- B2C18O4F12 in P21/c: a learned potential, on slabs that it relaxed and DFT didn't mean surface energy of the equilibrium shape, from slabs that a learned potential relaxed and DFT didn't 0.13 J/m², share of the equilibrium shape on its main form of face, from slabs that a learned potential relaxed and DFT didn't 42 %, flatness of the equilibrium shape, from slabs that a learned potential relaxed and DFT didn't 1.11, elongation of the equilibrium shape, from slabs that a learned potential relaxed and DFT didn't 1.34, sphericity of the equilibrium shape, from slabs that a learned potential relaxed and DFT didn't 0.88
- Mn$_5$O$_8$ in C2/m: a learned potential, on slabs that it relaxed and DFT didn't mean surface energy of the equilibrium shape, from slabs that a learned potential relaxed and DFT didn't 1.16 J/m², share of the equilibrium shape on its main form of face, from slabs that a learned potential relaxed and DFT didn't 28 %, flatness of the equilibrium shape, from slabs that a learned potential relaxed and DFT didn't 1.11, elongation of the equilibrium shape, from slabs that a learned potential relaxed and DFT didn't 1.126, sphericity of the equilibrium shape, from slabs that a learned potential relaxed and DFT didn't 0.93